When Pb-site Ag (Ag(Pb)) in CdPbSe2 in R-3m, No. 166 (1 out of 7) is calculated with DFT (PBEsol), the lattice constant a is 4.109 Å, the lattice constant c is 20.12 Å, the mean distance from the doped site to its 6 nearest neighbours is 2.887 Å and the change in volume per atom is -2.867 %. We ran RPBE on Ti-site vanadium in TiSi2TaC4 in P3m1, No. 156 (1 out of 4) (remark: doubtful: the average over energy may be far from the value at the Fermi level itself, and can even change the other way) and found that its density of states within about 0.4 eV of the Fermi level is 0.269 states/eV per atom. When chromium diantimonide(010) surface in Pnnm, No. 58 (3.4 Å thick film) is calculated with r2SCAN meta-GGA (remark: not the ground state), the magnetic moment is 1.5 μB/atom. We ran DFT-LDA on Sn2SiGeO8 in Imm2 and found that its electron effective mass is 0.24 m_e. When ordered Mg0.6Hg0.4S0.4Te0.6 in Cm, No. 8 is calculated with DFT-LDA, the electron effective mass is 0.11 m_e. We ran DFT (PBEsol) on HfNiSi2 in Pmn21 and found that its density of states within about 0.4 eV of the Fermi level is 0.308 states/eV per atom. When ordered In0.5Al0.5Sb(11-20) surface in P3m1, No. 156 (8.9 Å thick film) is calculated with DFT (PBEsol), the electron affinity is 3.9 eV. We ran DFT (PBEsol) on ZrGeSi in F222, No. 22 and found that its formation energy is -0.6 eV/atom. When In-site Pb (Pb(In)) (site 2 of 3) in ordered In0.6Al0.4N in R3m, No. 160 (1 out of 12) is calculated with DFT (PBE), the substitution energy is 2.1 eV. We ran DFT-LDA on thiospinel nickel cobalt sulfide and found that its density of states within about 0.4 eV of the Fermi level is 0.497 states/eV per atom. When zinc-blende GaN in F-43m is calculated with DFT (PBEsol), the calculated band gap is 1.7 eV. Experimentally, it has a band gap of 3.28 eV (zinc blende, direct). We ran r2SCAN meta-GGA on cesium magnesium chloride in R-3m, No. 166 and found that its lattice constant a is 7.267 Å, its lattice constant c is 27.03 Å, its density is 3.186 g/cm³, its mean distance to the nearest neighbour is 2.725 Å and its mean distance from Cl to its 2 nearest neighbours is 2.504 Å. Experimentally, CsMgCl3 (hexagonal, CsNiCl3 type, P63/mmc) has a density of 3.09 g/cm³ (single crystal, X-ray density). When TaTiC2(11-20) surface in R-3m, No. 166 (9.3 Å thick film) is calculated with DFT (PBEsol), the surface energy is 3.9 J/m2. We ran DFT-LDA on a sheet of zirconium ditelluride in P-3m1, No. 164 (2 ML) and found that its cleavage energy is 0.3 J/m2. When ordered WS1.5Se0.5 in Cm, No. 8 is calculated with PBE+D3(BJ), the volume is 18 Å³/atom. We ran PBE+D3 on a sheet of bismuth(III) sulfide in R-3m, No. 166 (1L) and found that its ionization potential is 6.7 eV. When W3NbSe3S5 in Pm, No. 6 is calculated with r2SCAN+D3(BJ) (remark: doubtful: the cell and its end members may not have kept one structure), the energy of mixing from NbW3Se8 and NbW3S8 in the Pm structure is -3.366 meV/atom. When Li2AuCd in Fm-3m is calculated with r2SCAN meta-GGA, the lattice constant a is 6.324 Å. We ran PBE+D3(BJ) on SnInAg in Cm, No. 8 and found that its density of states within about 0.2 eV of the Fermi level is 0.430 states/eV per atom. When Ti2CN(11-20) surface in R-3m, No. 166 (7.5 Å thick film) is calculated with DFT (PBEsol) (remark: doubtful: it includes the strain energy of another functional's geometry), the surface energy is 3.6 J/m2. We ran PET-MAD-S 1.6 (machine-learned potential) on NbTiC in P3m1, No. 156 and found that its volume is 14 Å³/atom. We ran CHGNet 0.3.0 (machine-learned potential) on hcp cadmium(10-10) surface (5.1 Å thick film) and found that its surface energy is 0.2 J/m2. When Cd (phase not stated) is measured, the mean surface energy is 0.67 J/m² (573 K). When a sheet of Janus SnSSe (2 ML) is calculated with PBEsol+D3(BJ), the hole mass (harmonic mean over directions) is 0.392 m_e. When Co3LiNa2O6(100) surface in C2/m, No. 12 (6.3 Å thick film) is calculated with PET-OMAD-S (machine-learned potential), the surface energy is 0.9 J/m2. We ran PET-OMat-S (machine-learned potential) on Cs2KGaCl6 in F-43m and found that its highest zone-centre vibration of the computed cell is 283.4 cm⁻¹. We ran DFT (PBE) on NiPtCoFe in Pmmm, No. 47 and found that its density of states within about 0.4 eV of the Fermi level is 0.766 states/eV per atom, its spin polarisation near the Fermi level is -46.02 % and its largest spin moment on one atom is 2.936 μB. When a neutral Se vacancy (V(Se)) (site 2 of 2) in 3R-indium monoselenide (28-atom simulation cell, Se-rich chemical potentials) is calculated with DFT-LDA, the formation energy is 2.3 eV. When Al2Ni(001) surface in Immm, No. 71 (16.0 Å thick film) is calculated with r2SCAN meta-GGA (remark: doubtful: it includes the strain energy of another functional's geometry), the surface energy is 1.8 J/m2. We ran PBE+D3 on Bi2SSeTe in R3m (remark: doubtful: it includes the strain energy of another functional's geometry) and found that its formation energy is -0.3 eV/atom. When CdZnMo2O8 in P2 is calculated with DFT (PBEsol) (remark: doubtful), the hole mass (harmonic mean over directions) is 1.779 m_e. We ran DFT (PBEsol) on ordered ZnS0.8Te0.2(100) surface in I-4m2, No. 119 (7.8 Å thick film) and found that its surface energy is 0.4 J/m2. We ran HSE06@PBE on a sheet of ordered Sb2S1.5Te1.5 and found that its calculated widest gap near the Fermi level is 1.280 eV and its calculated gap between filled and empty levels is 1.280 eV.